Computed values

GFN1-xTB (tight binding) predicts that WNb2ReS8 (Pmm2, No. 25) (remark: doubtful: it relaxed to a cell whose proportions differ from the given one's by over 8%) has a near-Fermi-level density of states (DOS, window half-width ≈ 0.4 eV) of 0.427 states/eV per atom.
r2SCAN+rVV10 predicts that CuMnV2Te7 (C2) has a near-Fermi-level density of states (DOS, window half-width ≈ 0.4 eV) of 0.521 states/eV per atom, a spin polarization near the Fermi level of 22.16 % and a largest local magnetic moment (spin contribution) of 3.752 Bohr magnetons.